DFT results

At the r²SCAN on r²SCAN+rVV10 geometries level, the 7-cation-layer free-standing (0001) slab of hexagonal wurtzite AlN (P63mc) (2×2 lateral cell, 3 adsorbed OH⁻ on the positive polar face and 3 H⁺ on the negative one, 1 Sc on Al sites per 33 Å² in the first cation layer of the positive face) (remark: the same calculation in r2SCAN+rVV10 missed its lab check; includes a lasting rearrangement of the host) shows a ΔE<sub>seg</sub> from the slab center, negative if favorable of -2.010 eV per Sc.